compound & space group & theory & result \\
\hline
TlKGeF$_{6}$ & #149 & r²SCAN & heat of formation -2.7 eV/atom \\
Sr$_{3}$SbN & #194 & r2SCAN+rVV10 & shear modulus of elasticity 17.1 GPa; modulus of elasticity in tension 44.3 GPa; negative ratio of transverse to axial strain 0.30; density ρ 4.70 g/cm3; B 36.4 GPa; A^U 6.0 \\
TlSrSeI & R3m & r2SCAN+rVV10 & calculated energy gap 2.7 eV \\
PdCu$_{2}$Se$_{3}$ & #12 & r²SCAN & bulk resistivity times mean free path along the axis where the product is largest 32.9 ×10⁻¹⁶ Ω m² \\
BaSn2S5 & Pccn & r2SCAN+rVV10 & mean Bader basin volume V$_{Bader}$ of Ba 26.3 Å³; mean Bader basin volume V$_{Bader}$ of Sn 16.4 Å³; mean Bader basin volume V$_{Bader}$ of S 28.7 Å³ \\
Y$_{8}$NSe$_{3}$S$_{3}$ & #166 & r²SCAN & heat of formation -1.9 eV/atom \\
PuK$_{3}$Si$_{2}$O$_{7}$ & #63 & r2SCAN+U & net magnetic moment μ 0.4 Bohr magnetons per atom \\
BiCa$_{2}$Ba$_{2}$SbS & #107 & GW (G0W0 from r2SCAN) & calculated energy gap 1.4 eV \\
AgAsBr$_{4}$ & #15 & r2SCAN+rVV10 shifted to the HSE06 gap & refractive index along the b axis at 589 nm 2.42; refractive index for 589 nm light polarised parallel to the a-axis 2.49; index of refraction at 589 nm for light polarized perpendicular to the ab-plane 3.18 \\
V$_{3}$Na$_{3}$O$_{8}$ & #12 & r2SCAN+U & electron DOS effective mass 15 m_0; conduction band effective density of states N$_{c}$ at room temperature 1.4e+21 cm^-3; separation between the lowest conduction band and the next one of the same spin 0.51 eV; m$_{h}$* 11 m_0; effective hole mass for density of states calculations 13 m_0; effective density of states at the valence band edge at room temperature 1.1e+21 cm^-3 \\
EuFr$_{2}$Cl$_{4}$ & #139 & r2SCAN+rVV10 & ab-plane effective electron mass 0.39 m_0; electron effective mass along [001] 0.42 m_0 \\
Ag$_{2}$PdLa$_{2}$ & #38 & r²SCAN & C44 9.9 GPa; C55 11.3 GPa; C66 30.3 GPa \\